Calculated properties

PBEsol predicts that Sr2As in I4/mmm has a formation energy of -0.9 eV per atom. HSE06 predicts that a two-dimensional structure of Sn2PtSe6 in C2/m (2L) (remark: doubtful: this k-mesh is coarse for a metal) has an electron affinity of 4.6 eV. TM predicts that a Zn-on-Fe substitution (ZnFe) (site 2 of 3) in Fe6Co3PtNi2 in P4/mmm (16.7% Zn substitution) has a density of states within about 0.4 eV of the Fermi level of 0.830 states/eV per atom, a spin polarisation near the Fermi level of -64.59 %, a net spin moment of the cell of 20.73 μB and a largest spin moment on one atom of 2.921 μB. HSE06 predicts that a (100) slab of BaNi2Si in Pmmn (thickness t = 8.0 Å) has a work function of 2.7 eV. HSE06 gives a Pb-on-Al substitution (PbAl) in Ti3Al in I4/mmm (substitution level 1/9) a substitution energy of 0.6 eV. HSE06 predicts that a (10-11) slab of Mg2Pd3Sn3 in P63/mcm (thickness t = 10.9 Å) has a work function of 4.3 eV. r²SCAN+SOC predicts that a neutral Sn-on-Te antisite (next to 2 Re and 1 Sn) in Re3SnS4Te4 in R3m (24-atom cell, from the pure elements) (remark: doubtful: it includes the strain energy of another functional's geometry) has a formation energy of 0.9 eV. r²SCAN+D3(BJ) gives a Mo-on-Sn substitution (MoSn) in pyrite-type SnO2 in Pa-3 (12.5% Mo substitution) a net spin moment of the cell of 1.969 μB and a largest spin moment on one atom of 1.294 μB. PBEsol gives MgMn2F6 in R-3 an elastic constant C44 of 15.89 GPa, a largest spin moment on one atom of 4.279 μB, a Poisson's ratio (Hill average) of 0.188, a longitudinal speed of sound in a polycrystal of 3.455 km/s, a transverse speed of sound in a polycrystal of 2.142 km/s and an elastic Debye temperature of 283.5 K. r2SCAN gives a (110) slab of Ag8Sb in I4/mmm (thickness t = 12.3 Å) a density of states within about 0.2 eV of the Fermi level of 0.309 states/eV per atom. PBEsol gives Ti substituting for In in Cu2TlInS4 in I-4 (1 in 4) a substitution energy of -1.4 eV. HSE06 predicts that a (100) slab of U2Co2In in P4/mbm (thickness t = 3.7 Å) (remark: doubtful: it includes the strain energy of another functional's geometry) has a surface energy of 1.7 J/m².